crystal	case	functional	remark	dissociation energy at 0 K [eV]
dissociation of gaseous SnFI⁺ into SnI and F⁺	-	ωB97M-V//ωB97X-D3(BJ)	not checked against measurements	13.27
gas-phase dissociation SnCl2(AsH3)⁻ (in loosely held pieces) → SnCl(AsH3)⁻ (as loosely held pieces) + Cl	-	ωB97M-V//ωB97X-D3(BJ)	not checked against measurements	4.18
Be⁺ + Br dissociation channel of isolated BeBr⁺	-	ωB97M-V//ωB97X-D3(BJ)	not checked against measurements	3.69
unimolecular decomposition C2HF⁻ → CH + CF⁻ in vacuum	parent molecule: fluoroacetylene	ωB97M-V//ωB97X-D3(BJ)	not checked against measurements; the ion is at best metastable	6.73